Crystal; Symmetry; Case; Functional; Remark; Result
CoNi; Imma; -; DFT-PBEsol; -; average volume per atom 10 Å3/atom
W2TiVO8; Cmm2; -; DFT (r2SCAN); -; "unit-cell parameter a 6.640 Å; lattice constant b 6.731 Å; cell length c 5.727 Å; calculated density 7.713 g cm⁻³; avg. NN distance r_NN 1.926 Å"
InAlGa2N3P; Pm; -3% isotropic strain within the (001) plane; DFT (r2SCAN); -; "strain energy 23.63 meV per atom; mean in-plane stress (negative in compression) -8.984 GPa"
ZnI2O6; P21; -0.75% isotropic strain within the (001) plane; AM05; doubtful: it relaxed to a cell whose proportions differ from the given one's by over 8%; "strain energy 0.438 meV per atom; mean in-plane stress (negative in compression) -0.582 GPa"
SrAl2TiO6; Imm2; -; HSEsol; -; calculated E_g 3.7 eV
ZrZn3; I4/mmm; -; PET-OMAD-S (machine-learned potential); -; formation energy from the elements -0.2 eV atom⁻¹
Sr4MgTi3O10; I-4m2; -; MACE-MPA-0 (machine-learned potential); -; average volume per atom 14 Å3/atom
HfMoO5; Pm; -0.75% isotropic strain within the (001) plane; PW91; -; reciprocal of the direction-averaged inverse hole effective mass 1.929 m_0